α-cristobalite SiO2(101) with 4.9 NH2 per nm², surface O atom (bonded to 2 Si, and to Hf of the adsorbate; 1.4 Å below the adsorbate-free surface's top heavy atom) beside intact adsorbed HfCl4, coverage 0.61 per nm² by r²SCAN+rVV10 (remark: one of several forms of this termination; the surface is metastable, as it has a lower form) => shortest bond length O-Si 1.65 Å, longest bond length O-Si 1.66 Å, bond length O-Hf (to the adsorbate) 2.58 Å